Calculated properties

orthorhombic Nb$_3$N$_2$ (space group Immm, no. 71), neutral N vacancy, N-rich growth conditions by r2SCAN -> ΔE$_f$ 2.04 eV